Calculated properties

Calculations on SrCa2N2 (strontium calcium nitride) [P-3m1] with DFT-PBEsol yield a calculated minimum vertical band gap of 1.776 eV.